Computed values

crystal & space group & method & remark & result \\
\hline
Li$_{3}$(OH)$_{2}$I & Pmmn & r2SCAN+D4 & - & density 2.61 g/cm³; energy above competing phases 21 meV/atom \\
Ba$_{2}$PtTe & Fm$\bar{3}$m & DFT (r2SCAN) & - & density 7.45 g/cm³; energy above competing phases 218 meV/atom; cohesive energy 4.30 eV/atom \\
Sr$_{3}$Ru(CN)$_{4}$ & P1 & r2SCAN+rVV10 & without LO-TO splitting & highest zone-center phonon frequency 1887 cm-1 \\
Tc6RuRh & Amm2 & DFT (r2SCAN) & - & volume 14 Å³/atom \\